Sn<sub>3</sub>O<sub>4</sub> (space group P2<sub>1</sub>/c) by B3LYP -> calculated minimum vertical band gap 3.358 eV
SrCaPt<sub>2</sub>O<sub>6</sub> (space group C2/m) by r²SCAN -> mean Pt-site bond distance (CN = 6) 2.043 Å
ZrTeF2 (space group Pmmn), on the lattice of ThTeF2 by r²SCAN -> threshold energy for strong absorption (10 per micrometer) 1.383 eV, 589 nm reflectivity 43.96 %, real part of the complex refractive index at 589 nm 3.501, imaginary part of the refractive index at 589 nm 2.175, real part of the complex refractive index at 193 nm 1.710, imaginary part of the refractive index at 193 nm 0.895
TiPd<sub>2</sub>Au<sub>4</sub> (space group C2/m) by PET-MAD-S 1.6 (machine-learned potential) -> volume 16.4 A^3/atom
ZnIn<sub>4</sub>P<sub>4</sub>Se (space group R3m), biaxially strained by +1.6% in the (0001) plane by HSE -> strain energy per atom 5.388 meV/atom, average in-plane normal stress (+ tensile, − compressive) 2.184 GPa
Ni<sub>3</sub>Au<sub>2</sub>Zn<sub>3</sub> (space group P-4m2), uniaxially strained by +1.5% along [001] by r²SCAN -> volume 13.3 A^3/atom
FeWS2Se2 (space group C2/m), on the lattice of SnWS2Se2 by r²SCAN -> net magnetic moment μ 0.61 μB per atom
Ni5Cu7 (space group P3m1), -1.2% biaxial strain in the (0001) plane by r²SCAN (remark: doubtful: the run may have ended in a false, metastable or unconverged electronic or spin state) -> net magnetic moment μ 0.18 μB per atom
In2CuCrS4 (space group Amm2) by PBEsol+DMFT -> calculated VBM–CBM gap 0.00 eV
Zr8Cr (space group I4/mmm) by PBEsol+DMFT -> largest screened d-shell local moment in the paramagnetic phase 1.092 μ_B, largest instantaneous d-electron local moment 2.288 μ_B, quasiparticle mass enhancement factor m*/m<sub>b</sub> 1.178
Ga2Al2NP3 (space group P3m1), -1.5% uniaxial strain along [0001] by GFN1-xTB (tight binding) -> volume 19.6 A^3/atom
HoCoC (space group P4<sub>2</sub>/mmc), at 5 GPa by r²SCAN -> volume 14.5 A^3/atom
MnFeCd (space group Pnma) by SevenNet-l3i5 (machine-learned potential) (remark: without LO-TO splitting) -> highest Γ-point phonon frequency 240 cm^-1
GeI<sub>3</sub> (space group R-3) by r²SCAN+D3(BJ) -> volume 42.8 A^3/atom
InYPo<sub>2</sub> (space group R-3m) by GGA-PBEsol -> softest optical mode frequency at q = 0 (negative if unstable) 57.38 cm^-1
V<sub>2</sub>NbIr<sub>3</sub> (space group P4/mmm) by HSE -> bulk modulus 301 GPa